Sr2Ga2I (R-3m) by r²SCAN -> calculated density 4.77 g/cm³, energy relative to the most stable decomposition products -61 meV atom⁻¹, atomisation energy per atom 3.14 eV atom⁻¹, N(EF) 0.26 per eV per atom
CdGeSeBr2 (Cmcm) by r²SCAN -> volume per atom 30 Å³/atom
Zr₃B₅C (P6̄2m, No. 189) by r²SCAN -> calculated density 6.25 g/cm³, energy relative to the most stable decomposition products 158 meV atom⁻¹, atomisation energy per atom 7.02 eV atom⁻¹, N(EF) 0.22 per eV per atom
BaGaGeH (P3m1) by r2SCAN+rVV10 with independent particles and HSE06's gap, at long wavelengths -> independent-particle birefringence Δn in the long-wavelength limit 0.701, index of refraction n(λ → ∞) at the independent-particle level 3.73
Tl₂BaO₄ (Pnma, No. 62) by HSE06 -> computed minimum vertical gap between the valence and conduction bands 1.34 eV, computed Eg^SOC 1.32 eV
AgBiS₂ (Fd3̄m, No. 227) by r2SCAN+D4 -> electron effective mass m* 0.28 m_e
BaSrGeO₄ (Pnma, No. 62) by r2SCAN, averaged at 300 K -> average effective mass of holes 4.28 m_e
Cs₃AgAuI₅ (Cc, No. 9) by r²SCAN -> magnetic moment per atom 0.0 μB/atom
Al2WO6 (P-31m), temperature: 300 by Boltzmann equation in r2SCAN -> average κL (r2SCAN, 300 K) 22.5 W/mK, lattice contribution to the thermal conductivity along the least conducting axis at 300 K, calculated by solving the BTE with the r²SCAN functional 20.98 W/mK, ratio of largest to smallest principal lattice thermal conductivity at 300 K from the phonon Boltzmann equation at the r²SCAN level 1.21, r2SCAN BTE mode-averaged phonon linewidth normalized by frequency at 300 K 0.9 %, fraction of the phonon thermal conductivity carried by interband tunneling at 300 K (r2SCAN BTE) 2 %
celestine (SrSO₄) by r2SCAN+rVV10 -> calculated density 4.04 g/cm³, energy relative to the most stable decomposition products -330 meV atom⁻¹, atomisation energy per atom 5.22 eV atom⁻¹; vs lab value: density = 3.96 g/cm³ (α, rhombic, 293 K)
Li₅Si₂ (R3̄m, No. 166) by r2SCAN+rVV10 -> current spin polarization P (majority minus minority) 0.0 %, rms group velocity of electrons at the Fermi energy 8.78 10⁵ m/s, smallest principal plasma frequency 4.12 eV, resistivity scaling figure of merit ρ0 × λ 21.6 10⁻¹⁶ Ω m², resistivity × electron MFP, best axis 20.4 10⁻¹⁶ Ω m², product of bulk resistivity and mean free path along the least favourable axis 24.4 10⁻¹⁶ Ω m²
NaN₃ (I4/mcm, No. 140) by PBEsol -> volume per atom 12 Å³/atom
Rh3Be2 (I4/mmm) by isotropic Eliashberg theory in r2SCAN -> superconducting transition temperature from isotropic Eliashberg theory 1.8 K
SrIn4 (I4/mmm) by r²SCAN -> flat-surface solar absorptance 36 %, −Re(ε)/Im(ε) at a wavelength of 633 nm 0.01, 633 nm reflectivity 59 %, luminous transmittance in daylight (10 nm film) 14 %
KAsP₂S₆ (P2₁, No. 4) by r²SCAN -> electronic part of the relative permittivity (εel) 5.34
IrO2 (P-3m1) by r²SCAN (remark: the magnetic order is undecided) -> magnetic moment per atom 0.1 μB/atom